formula, space group, case, functional, result
NbMoRuC, No. 187, -, hybrid DFT (HSE06), density of states within about 0.2 eV of the Fermi energy 0.482 states/eV per atom
Zr2WTiTe8, C2/m, "sheet, 1 layer", rVV10, formation enthalpy -0.37 eV atom⁻¹